First-principles data

With r2SCAN+rVV10, we obtain for the etch step (*Si)(*SiH)SiF2 + HF(g) + H2O(g) → (*Si)SiF3 + *SiH2 + H2O(g) (HF breaking the Si-Si chain bond, with H2O as the proton's relay; once the site has reacted with 1 HF) on Si(110) with a single hydrogen atom chemisorbed on each first-layer silicon atom (1.25 nm² supercell) (remark: its k-points omit Γ, so the gap may be too wide) a lowest unoccupied level of the slab (after the step, with any gaseous product gone, relative to vacuum) of -3.65 eV.